PtNi3 (space group Cmmm) by r²SCAN+rVV10 -> density of states within about 0.4 eV of the Fermi level 1.130 states/eV per atom, spin polarisation near the Fermi level -73.40 %, largest spin moment on one atom 0.877 μB
HfNiAuAl (space group P-3m1), Sc at the Hf position (Sc<sub>Hf</sub>), 1-in-8 replacement by PBEsol -> density of states within about 0.4 eV of the Fermi level 0.441 states/eV per atom
Nb<sub>2</sub>W<sub>2</sub>STe<sub>7</sub> (space group P3m1), Sb at the S position (Sb<sub>S</sub>), 1-in-4 replacement by r²SCAN+rVV10 -> density of states within about 0.4 eV of the Fermi level 0.489 states/eV per atom
SrAuN (space group P4/nmm) by PBEsol -> density of states within about 0.4 eV of the Fermi level 0.752 states/eV per atom
La<sub>2</sub>AsSe (space group Pmmn) by HSE06 -> density of states within about 0.4 eV of the Fermi level 0.299 states/eV per atom
Fe<sub>3</sub>Ge<sub>2</sub> (space group C2/m), Os at the Fe position (Os<sub>Fe</sub>), 1-in-18 replacement by PBEsol -> density of states within about 0.4 eV of the Fermi level 0.760 states/eV per atom, spin polarisation near the Fermi level -42.50 %, net spin moment of the cell 28.94 μB, largest spin moment on one atom 1.880 μB
Sn<sub>2</sub>Pt<sub>3</sub>S<sub>3</sub>Se<sub>7</sub> (space group P3m1) by LDA -> density of states within about 0.4 eV of the Fermi level 0.150 states/eV per atom
L12 Fe3Pt (space group Pm-3m), Sn substituting for Pt, 1 in 8 by PBEsol -> density of states within about 0.4 eV of the Fermi level 1.223 states/eV per atom, spin polarisation near the Fermi level -23.62 %, largest spin moment on one atom 2.533 μB